With DFT-r2SCAN, we obtain for hydrogen interstitial in a-InGaZnO₄ (averaged over O sites coordinated by 1 In, 1 Ga and 2 Zn) (remark: a learned potential made the glass; not checked against measurements) a ΔE vs the average O site for the +1 charge state of 0.09 eV.